Pb3Zr2TiO9 [P3m1] | SevenNet-0+D3(BJ) (machine-learned potential) | atomic volume 14.1 A^3/atom
CuGa2AsSe2 [I-4m2] | HISS | atomic volume 22.0 A^3/atom